First-principles data

HSE06 with spin-orbit coupling where it matters, over all directions run on In1 O4 Sb1 (space group I41md, no. 109) finished: mean electron mass = 0.25 electron masses
HSE06 with spin-orbit coupling where it matters, over all directions run on In1 N1 S1 Zn1 (space group Pca21, no. 29), carriers: electrons finished: mean electron mass = 0.16 electron masses